First-principles data

[PBE barriers and bonds in kinetic Monte Carlo] Pd(100) surface at 345 K under an incident Pd flux of 0.001 ML/s: base-10 logarithm of the areal density of islands in cm⁻² = 12.52, exposed seed fraction at a nominal coverage of 1 ML = 15.4 %